DFT results

a-InGaZnO4 (cooling rate 270 K/ps), In atom (neighbours O at 2.07, 2.09, 2.15, 2.26 and 2.27 Å; nearest metal Zn at 3.09 Å; 5.61 Å from the defect) at an O vacancy (charge +1; the missing O was bonded to 2 In and 1 Ga; nearest metals In at 2.0 Å, In at 2.1 Å, Ga at 2.3 Å, Ga at 3.5 Å and In at 3.8 Å) by LAK on r2SCAN geometries (remark: a learned potential made the glass; this form is never the stable one in HSE06) => s-orbital spin population in the atom's PAW sphere 0.002 electrons, p component of the local spin magnetization in the PAW sphere 0.001 electrons, d-orbital spin population in the atom's PAW sphere 0.001 electrons